Ti3SiN2 (P63/mmc) | PET-MAD-S 1.6 (machine-learned potential) | formation energy per atom -1.56 eV/atom
RbTaO3 (R-3) | revTPSS (remark: doubtful: it includes the strain energy of another functional's geometry) | formation energy per atom -2.56 eV/atom
Al4GeO8 (C2/m) | r²SCAN+D3(BJ) (remark: doubtful: it includes the strain energy of another functional's geometry) | formation energy per atom -2.99 eV/atom
BaIn2AgZn (I4mm) | HSE06 | formation energy per atom -0.34 eV/atom
Sr2SeF2 (I4/mmm) | PET-MAD-S 1.6 (machine-learned potential) | formation energy per atom -3.48 eV/atom
Ba4SrTe5 (R-3m) | r²SCAN+D3(BJ) | formation energy per atom -2.11 eV/atom
Rb2Li3I5 (C2/m) | PBEsol | formation energy per atom -1.48 eV/atom
MoIr (P4/mmm) | LDA | formation energy per atom -0.32 eV/atom